Computed values

## threefold-coordinated Ga atom with one dangling bond and three N neighbours, near the interface between Si3N4 and the polar faces of Al0.25Ga0.75N, 0.6 Å into the Al0.25Ga0.75N from interface 1, the metal face, (0001), of Al0.25Ga0.75N against Si3N4, total charge 0, reaction: Ga• + H2 → Ga-H + H
RPBE results
remark: one path at one site in one model; an end point may not be fully relaxed; not checked against measurements
reaction energy from separated reactants to separated products: 1.33 eV

## an N dangling bond (backed by two Si) near the interface of Si3N4 on the polar faces of GaN, 3.3 Å into the amorphous Si3N4 from interface 2, the N face, (000-1), of GaN against Si3N4, total charge 0, reaction: N• + H2 → N-H + H
r2SCAN+rVV10 results
remark: one path at one site in one model; not checked against measurements
reaction energy from separated reactants to separated products: 0.37 eV

## near-interface trivalent silicon (two Si back bonds, one O back bond), HfSiO4 on Si(001), 0.6 Å into the Si from interface 2, the lower (001) face of Si against HfSiO4, total charge 0, reaction: Si• + H2 → Si-H + H
r²SCAN results
remark: one path at one site in one model; the same calculation in HSE06 missed its lab check
reaction energy from separated reactants to separated products: 1.16 eV

## an N dangling bond (backed by three Ga) near the interface of HfO2 on GaN(0001), 1.2 Å into the GaN from interface 2, the N face, (000-1), of GaN against HfO2, total charge 0, reaction: N• + H2 → N-H + H
r²SCAN results
remark: one path at one site in one model; not checked against measurements
reaction energy from separated reactants to separated products: 0.11 eV